Computed values

- C54-titanium disilicide, uniaxial strain ∥ [001]: +1.2%: r2SCAN+rVV10 (remark: doubtful) strain-induced change in total energy 2.361 meV per atom